DFT results

| formula | theory | calculated minimum direct band gap [eV] | calculated band gap with SOC [eV] |
|---|---|---|---|
| nitromagnesite (Mg(NO3)2·6H2O) | HSE06 | 5.74 | 5.69 |